DFT (r2SCAN) run on SiO2 (P42/mnm), rutile-type structure, in tension along [001], other stresses relaxed finished: true stress in tension at 1% strain = 6.29 GPa, true stress in tension at 2.5% strain = 14.9 GPa, true stress in tension at 5% strain = 27.4 GPa, true stress in tension at 7.5% strain = 37.8 GPa, true stress in tension at 10% strain = 46.3 GPa, true stress in tension at 12.5% strain = 53.0 GPa
hybrid DFT (HSE06) run on V_O–H complex near the Al2O3/cation-terminated In0.5Ga0.5As(001) interface, 0.1 Å inside In0.5Ga0.5As from interface 1, the cation-terminated top In0.5Ga0.5As (001) surface capped by Al2O3 (remark: one site in one model; the passivant doesn't stay bonded at the defect) finished: M_tot (spin) for charge state +1 = 0.00 μB, d_min of the H atom (bond to O, q = +1) = 0.966 angstrom, partial charge of the hydrogen atom from intrinsic atomic orbitals, charge state +1 = 0.40 e
PBEsol on HSE06 geometries run on bixbyite indium oxide (#206), Zn–Zn defect pair (Zn_In–Zn_In), charge -1, spin 1/2, on the In site with 6 O at a mean 2.18 Å and the In site with 6 O at a mean 2.19 Å, about C1 symmetry, nucleus: In with 6 O at 2.14 to 2.21 Å, 3.97 Å from the atom with the most spin (remark: this charge is never the stable one; the isotropic part lacks core polarization) finished: indium-115 isotropic HFC constant = -38.6 MHz, anisotropic ¹¹⁵In hyperfine interaction constant b (A∥ = a + 2b) = 1.19 MHz
HSE06 ΔSCF run on Al2O3 on Si(001), O atom (bonded to 3 Al at 1.77 to 1.97 Å; 2.3 Å from the defect's centre; 5.2 Å into the amorphous Al2O3 from the interface) at an O vacancy (charge +2; 6.7 Å into the amorphous Al2O3 from the interface) in a stack (remark: atoms' shifts narrowly missed their lab check; one small model of the interface; includes a wider rearrangement of the stack; atoms move off their sites) finished: ΔE_B(O 1s) relative to the same atom in the defect-free system = 0.72 eV
r2SCAN ΔSCF on r2SCAN+rVV10 geometries run on dimerized Ge(100) (2×1) fully covered by SH/H pairs, one per dimer, with the SH groups in line along one side of the row, Hf atom (in Cl3Hf; bonded to 3 Cl, and to 2 S of the surface) of the adsorbed product of the step S-H* + HfCl4 → S-HfCl3* + HCl, 0.78 nm⁻² coverage (remark: not checked against measurements; the product may have lower forms; less sure, as electrons probably drifted into a level that the hole pulls down; less sure for a transition metal in a compound) finished: Hf 4f7/2 binding energy shift relative to Hf bonded to 4 Cl in gas-phase HfCl4 = -2.52 eV, final-state relaxation contribution to the Hf 4f7/2 chemical shift from hafnium bonded to 4 chlorine atoms in the free HfCl4 molecule = -2.00 eV
HSE06-D3(BJ)//r2SCAN+rVV10 run on hydroxylated monoclinic ZrO2(-111) with 2.3 terminal OH, 2.3 bridging OH and 2.3 H2O per nm², reaction O-H* + ZnEt2 → O-ZnEt* + C2H6 (first ligand exchange), surface cell area 1.33 nm² (remark: r2SCAN+rVV10 missed its lab check on barriers; other bonds change too) finished: activation energy from the adsorbed state = 0.54 eV, ΔE‡ measured from the infinitely separated reactants = -0.54 eV, E_a,rev (from adsorbed products) = 1.15 eV, overall barrier height, largest energy difference between any state and a later, higher one, counting desorption = 0.54 eV
r2SCAN+rVV10 run on cluster of 3 tungsten atoms on the bare (001) face of C54 TiSi2, lowest-energy flat-lying configuration (remark: the thin slab distorts; the surface is metastable, as it has a lower form) finished: minimum W–W distance within the cluster = 2.53 angstrom, distance to the nearest surface Si atom = 2.50 angstrom, net Bader charge of the cluster = -0.39 e, total Hirshfeld spin moment of the cluster = 0.0 μB, energy to detach the cluster from the support with its shape held frozen (positive if bound) = 11.80 eV
r2SCAN+rVV10//rev-vdW-DF2 run on elementary step CHCCH(CH)O* + * → CHCHO* + CHC* on Ir(100) (remark: not checked against measurements) finished: ΔE_rxn (species adsorbed separately) = -0.88 eV